{"compound": "Zn₄HfSiO₈", "space_group": "I4̄, tetragonal", "method": "SevenNet-0 (machine-learned potential)", "bulk modulus [GPa]": 113}
{"compound": "PtCoNi₂Si₈", "space_group": "Cm, monoclinic", "method": "SevenNet-0 (machine-learned potential)", "bulk modulus [GPa]": 154}
{"compound": "AgCu₂Co₂", "space_group": "R3m, rhombohedral", "method": "PET-OMat-S (machine-learned potential)", "bulk modulus [GPa]": 142}
{"compound": "Cd2SnGeAs4", "space_group": "Aem2", "method": "PET-OMat-S (machine-learned potential)", "bulk modulus [GPa]": 46}
{"compound": "SnSiC₂", "space_group": "P6₃mc, hexagonal", "method": "DFT-PBE", "bulk modulus [GPa]": 158}
{"compound": "Cd2HgZnS4", "space_group": "P3m1", "system": "P3m1 order with 30% unlike pairs", "method": "Stillinger-Weber (force field)", "bulk modulus [GPa]": 73}
{"compound": "YBiV₂O₈", "space_group": "I4̄, tetragonal", "method": "MACE-MPA-0 (machine-learned potential)", "bulk modulus [GPa]": 135}
{"compound": "Fe3Cu3Sn2", "space_group": "P-6m2", "method": "MACE-MPA-0 (machine-learned potential)", "bulk modulus [GPa]": 108}
{"compound": "CdMg", "space_group": "P6̄m2, hexagonal", "method": "DFT (LDA)", "bulk modulus [GPa]": 53}
{"compound": "Bi₂AlFeO₆", "space_group": "R3, rhombohedral", "method": "DFT-PBEsol", "remark": "not the ground state", "bulk modulus [GPa]": 126}
{"compound": "In₂Ga₂SbAs₃", "space_group": "Pm, monoclinic", "method": "MACE-MPA-0+D3(BJ) (machine-learned potential)", "bulk modulus [GPa]": 57}
{"compound": "cubic rubidium lead triiodide", "space_group": "Pm3̄m, cubic", "method": "DFT-PBEsol", "bulk modulus [GPa]": 17}
{"compound": "WMoO₄", "space_group": "Pnc2, orthorhombic", "method": "SevenNet-0 (machine-learned potential)", "remark": "doubtful: it relaxed to a cell whose proportions differ from the given one's by over 8%", "bulk modulus [GPa]": 164}
{"compound": "ThRu₂Sn₂", "space_group": "I4/mmm, tetragonal", "method": "PET-OMat-S (machine-learned potential)", "bulk modulus [GPa]": 127}
{"compound": "YLuTa₂O₈", "space_group": "P2, monoclinic", "method": "MACE-MPA-0+D3(BJ) (machine-learned potential)", "bulk modulus [GPa]": 135}
{"compound": "anti-Ruddlesden–Popper Ca₄Bi₂O", "method": "PET-OMat-S (machine-learned potential)", "bulk modulus [GPa]": 44}
{"compound": "ZnSe (zinc(II) selenide)", "system": "with the lattice vectors of ZnS", "method": "PW91", "bulk modulus [GPa]": 111, "measured": "unstrained ZnSe (F-43m): bulk modulus 62.5 GPa"}
{"compound": "Sn₃Si₅Ge₈", "space_group": "Cm, monoclinic", "system": "Cm ordering, 50% unlike pairs", "method": "GFN1-xTB (tight binding)", "bulk modulus [GPa]": 73}
{"compound": "K2ClF", "space_group": "P4/mmm", "method": "DFT-PBE", "bulk modulus [GPa]": 20}
{"compound": "In₂PAs", "space_group": "P3m1, trigonal", "method": "GFN1-xTB (tight binding)", "bulk modulus [GPa]": 60}
{"compound": "B11 ZrAg", "space_group": "P4/nmm", "method": "EAM (force field)", "remark": "doubtful: it relaxed to a cell whose proportions differ from the given one's by over 8%", "bulk modulus [GPa]": 110}
{"compound": "Rb₂Cs₂PI", "space_group": "R3̄m, rhombohedral", "method": "PBE+D3(BJ)", "bulk modulus [GPa]": 9}
{"compound": "MgTaO3", "space_group": "Pm-3m", "method": "CHGNet 0.3.0 (machine-learned potential)", "bulk modulus [GPa]": 184}
{"compound": "Mg₂SiGeO₆", "space_group": "R3, rhombohedral", "method": "PET-OMat-S (machine-learned potential)", "bulk modulus [GPa]": 175}